Within LDA, Al4Ti2Y (space group #139) is found to have a heat of formation of -0.45 eV/atom.
ordered NaMg0.5Hg0.5F3 (space group #146) (+1% uniaxial strain along [1-100]) was studied in GW (G0W0@PBE), where its calculated minimum direct band gap equals 6.088 eV.
AgCs2As (space group #63) was studied in r²SCAN+D4 (remark: doubtful), where its electron effective mass m* equals 0.40 m_0.
ordered Be2Zn0.5Cd0.5Se3 (space group #1) was studied in PBEsol, where its mean atomic volume equals 19.3 Å^3/atom.